Calculated properties

r²SCAN + SOC gives Bi2ZnPdO6 (R3) (remark: The undoped crystal's own electrons and holes change the coefficient by 10 μV/K or more up to 10¹⁸ per cm³ at 600 K and up to 10¹⁹ at 900 K, and the second set's often at heavier doping and lower temperature too. Those values, of which some even have their sign reversed, hang on the gap, and on giving electrons and holes the same relaxation time. r2SCAN usually makes a gap too narrow. HSE06 gives these bands a gap of 1.74 eV) an intrinsic Seebeck coefficient at 600 K of -543 μV K⁻¹ and an intrinsic Seebeck coefficient at 900 K of -396 μV K⁻¹. r²SCAN + SOC predicts that holes in NaPF6 (Fm-3m) (remark: The holes are so heavy that they may hop rather than move in bands, which the calculation assumes) has a S (900 K, doping 1e+18 cm⁻³) of 919 μV K⁻¹, a S (900 K, doping 1e+19 cm⁻³) of 721 μV K⁻¹, a S (900 K, doping 1e+20 cm⁻³) of 522 μV K⁻¹ and a S (900 K, doping 1e+21 cm⁻³) of 323 μV K⁻¹.